{"formula": "Sr₂Pt₃AuSi₄", "sg": "#115", "case": "V_Au⁰, calculated in a cell of 40 atoms", "xc": "HISS", "density of states within about 0.4 eV of the Fermi level [states/eV per atom]": 0.344}
{"formula": "Ti₃NbMn₄", "sg": "#47", "case": "vanadium dopant on a Ti site (14-fold site), 1 out of 12", "xc": "optB88-vdW", "density of states within about 0.4 eV of the Fermi level [states/eV per atom]": 0.960}
{"formula": "Pt₉In₂Bi", "sg": "#123", "xc": "r²SCAN+SOC", "density of states within about 0.4 eV of the Fermi level [states/eV per atom]": 0.450}
{"formula": "C14 Nb₂Ni₃Si", "xc": "PBEsol", "density of states within about 0.4 eV of the Fermi level [states/eV per atom]": 1.258}
{"formula": "Cu3AsSe4", "sg": "I-42m", "xc": "LDA", "density of states within about 0.4 eV of the Fermi level [states/eV per atom]": 0.384}
{"formula": "Ni₆Zn₂N", "sg": "#123", "case": "Hg_Zn, 1 out of 8", "xc": "vdW-DF3-opt1", "density of states within about 0.4 eV of the Fermi level [states/eV per atom]": 0.786}
{"formula": "Pt₂PdAl", "sg": "#127", "case": "Hg_Al, 1 out of 8", "xc": "HSE06", "remark": "doubtful: the cells may differ in a second way, such as a distortion that only some of them made, so their differences needn't come from the stated change", "density of states within about 0.4 eV of the Fermi level [states/eV per atom]": 0.381}
{"formula": "CaEuGeAs₂", "sg": "#8", "xc": "PBEsol", "density of states within about 0.4 eV of the Fermi level [states/eV per atom]": 1.317, "spin polarisation near the Fermi level [%]": 91.00, "largest spin moment on one atom [μB]": 6.555, "energy of mixing from Ca2GeAs2 and Eu2GeAs2 in the Cmc21 structure [meV/atom]": 5.347}
{"formula": "HfTi₃Nb₂N₆", "sg": "#123", "xc": "HSE06", "density of states within about 0.4 eV of the Fermi level [states/eV per atom]": 0.330}
{"formula": "La4RhPd", "sg": "P4/mcc", "case": "neutral La vacancy, 24-atom cell", "xc": "HSE06", "density of states within about 0.4 eV of the Fermi level [states/eV per atom]": 0.864}
{"formula": "Zr₅Sb₃", "sg": "#193", "case": "V_Zr⁰ (8-fold site), calculated in a cell of 32 atoms", "xc": "LDA", "density of states within about 0.4 eV of the Fermi level [states/eV per atom]": 0.844}
{"formula": "Zr5Te6", "sg": "P-3m1", "case": "La substituting for Zr (site 1 of 4), 1 in 15", "xc": "LDA", "density of states within about 0.4 eV of the Fermi level [states/eV per atom]": 0.672}
{"formula": "Hf₂RuGe₂", "sg": "#127", "xc": "PBEsol", "density of states within about 0.4 eV of the Fermi level [states/eV per atom]": 0.396}
{"formula": "Mg₄IrNiIn₂", "sg": "#187", "xc": "r²SCAN+SOC", "density of states within about 0.4 eV of the Fermi level [states/eV per atom]": 0.464}
{"formula": "In₇Sn₅", "sg": "#25", "xc": "HSE06", "density of states within about 0.4 eV of the Fermi level [states/eV per atom]": 0.421}
{"formula": "YRh₂Sn", "sg": "#123", "case": "Sb_Sn, 1 out of 8", "xc": "r2SCAN", "density of states within about 0.4 eV of the Fermi level [states/eV per atom]": 0.575}
{"formula": "Zr₂Ir₃PtSi₄", "sg": "#115", "xc": "r2SCAN", "density of states within about 0.4 eV of the Fermi level [states/eV per atom]": 0.360}
{"formula": "PuAl₃", "sg": "#166", "xc": "r2SCAN", "remark": "not the ground state", "density of states within about 0.4 eV of the Fermi level [states/eV per atom]": 0.783, "spin polarisation near the Fermi level [%]": 49.74, "largest spin moment on one atom [μB]": 4.797}
{"formula": "VNi₂Ga", "sg": "#194", "case": "v_Ga⁰, calculated in a cell of 32 atoms", "xc": "r2SCAN", "density of states within about 0.4 eV of the Fermi level [states/eV per atom]": 0.767}
{"formula": "Mg₄Pt₂InAl", "sg": "#187", "xc": "TM", "density of states within about 0.4 eV of the Fermi level [states/eV per atom]": 0.299}
{"formula": "MoPt5Cu4", "sg": "P4/mmm", "case": "Pd substituting for Pt (site 2 of 3), 10% Pd", "xc": "r2SCAN", "density of states within about 0.4 eV of the Fermi level [states/eV per atom]": 0.818}
{"formula": "Sr₄BiP₂", "sg": "#122", "case": "Pb_Bi, 1 out of 4", "xc": "HSE06", "density of states within about 0.4 eV of the Fermi level [states/eV per atom]": 0.382}
{"formula": "Sr2Au4AgGa3", "sg": "C222", "xc": "r²SCAN+SOC", "density of states within about 0.4 eV of the Fermi level [states/eV per atom]": 0.402}
{"formula": "LaB₈", "sg": "#191", "xc": "r2SCAN", "density of states within about 0.4 eV of the Fermi level [states/eV per atom]": 0.364}